First-principles data

A N dopant on a Ge site (N_Ge) in zinc-blende GeSi (host modeled as ordered, neutral charge state, 2S = 1, N in a relaxed off-center position) was studied in r2SCAN, where its distance from N to Si (the 3 nearest Si among the neighbors of N and of its starting site) equals 1.84 Å, its stretching force constant between N and Si (the 3 nearest Si among the neighbors of N and of its starting site) equals 8.1 eV/Å², its distance from N to Si (the 4th nearest Si among the neighbors of N and of its starting site) equals 3.19 Å and its stretching force constant between N and Si (the 4th nearest Si among the neighbors of N and of its starting site) equals 0.1 eV/Å².